First-principles data

| compound | symmetry | case | measured | functional | result |
|---|---|---|---|---|---|
| Hf2ZrNbN4 | P-6m2 | - | - | LDA (VWN) | electronic DOS in a window of about ±0.2 eV centered on the Fermi energy 0.370 states/eV per atom |
| CuAl7 | Fm-3m | - | - | r2SCAN+SOC | electronic DOS in a window of about ±0.2 eV centered on the Fermi energy 0.285 states/eV per atom |
| Y3Sb2Se | P-3m1 | - | - | SCAN | electronic DOS in a window of about ±0.2 eV centered on the Fermi energy 0.287 states/eV per atom |
| TiNb2Al2 | P4/mbm | - | - | SCAN | electronic DOS in a window of about ±0.2 eV centered on the Fermi energy 0.757 states/eV per atom |
| Cu3Au-type VPt3 | - | under uniaxial strain of +3% in the [001] direction | unstrained VPt3 (phase not stated): ordered moment = 1 μB (for V, 1.7 K, atomically ordered) | HISS | electronic DOS in a window of about ±0.2 eV centered on the Fermi energy 0.325 states/eV per atom; spin polarization near the Fermi level 60.71 %; maximum atom-resolved spin moment 2.006 μ_B; E_strained − E_unstrained 11.55 meV atom⁻¹; uniaxial tensile stress (negative in compression) 7.872 GPa |
| NbW2C2N | Amm2 | - | - | LAK | electronic DOS in a window of about ±0.2 eV centered on the Fermi energy 0.095 states/eV per atom |
| PtGe2 | Pnnm | on the lattice of PtSi2 | - | MS-B86bl | electronic DOS in a window of about ±0.2 eV centered on the Fermi energy 0.301 states/eV per atom |
| RhPd | P-6m2 | constrained to the PtPd lattice | - | LDA | electronic DOS in a window of about ±0.2 eV centered on the Fermi energy 2.212 states/eV per atom; mean carrier speed at the Fermi energy 2.493 10⁵ m/s; maximum atom-resolved spin moment 0.000 μ_B |
| GeSbTe3 | R3m | - | - | HSE | electronic DOS in a window of about ±0.2 eV centered on the Fermi energy 0.619 states/eV per atom |
| MgSb2 | Immm | - | - | r2SCAN+SOC | electronic DOS in a window of about ±0.2 eV centered on the Fermi energy 0.362 states/eV per atom |
| Zr3Hg | Pm-3n | - | - | optB88-vdW | electronic DOS in a window of about ±0.2 eV centered on the Fermi energy 0.778 states/eV per atom |
| Ti2VCN2 | Imm2 | - | - | GGA-PBEsol | electronic DOS in a window of about ±0.2 eV centered on the Fermi energy 0.458 states/eV per atom; Voigt–Reuss–Hill shear modulus 203.7 GPa; isotropic Young's modulus in the Voigt–Reuss–Hill (VRH) scheme 498.6 GPa; free-carrier plasma energy averaged over all directions 5.581 eV; direction-averaged ρλ 7.997 10⁻¹⁶ Ω m²; ν (Hill average) 0.224 |